Computed values

We ran SOGGA11 on TiNi₂Si₂ (P4/mbm) and found that its mean density of states in a window of roughly ±0.2 eV centred on E_F is 0.669 states/eV per atom and its largest on-site spin moment is 0.000 μB.
We ran MACE-MPA-0 (machine-learned potential) on Cu₄SnSiS₆ (Cm) and found that its formation energy from the elements is -0.38 eV/atom.
We ran HSE06 on Au2HPS4 (P1) and found that its computed bandgap energy is 2.69 eV.
We ran PET-OMat-S (machine-learned potential) on IrCo₃GeSi₃ (R3) and found that its formation energy from the elements is -0.48 eV/atom.
We ran HSE06+BSE on AgGaSe₂O₈ (C2/m) and found that its binding energy E_b of the lowest-energy direct exciton is 0.649 eV and its refractive index at 589 nm including excitonic effects is 1.904.
When Sr₂MgSbAs (Cmc2₁) is calculated with r2SCAN, the cell volume per atom is 31.6 Å³/atom.
We ran r2SCAN on CdAlSiN₃ (P2₁) (-1.5% biaxial strain in the (100) plane) and found that its lowest optical-branch frequency at the BZ center (negative for an imaginary mode) is 116.8 cm^-1.
We ran LDA on Ta₂NbGe₆ (C222) and found that its formation energy from the elements is -0.37 eV/atom.
We ran PET-OMat-S (machine-learned potential) on MgHg₂BeTe₄ (P-4m2) and found that its formation energy from the elements is -0.34 eV/atom.
We ran HSE06 on Rh₃Zn₂Sb (P-3m1) (+1% uniaxial strain along [11-20]) and found that its computed bandgap energy is 0.00 eV.
We ran r2SCAN on Ga₃B₂As₄Sb (Imm2) and found that its computed bandgap energy is 0.00 eV.
When ZnGa₂GeN₄ (Pm) is calculated with PBEsol, the lowest optical-branch frequency at the BZ center (negative for an imaginary mode) is 123.0 cm^-1.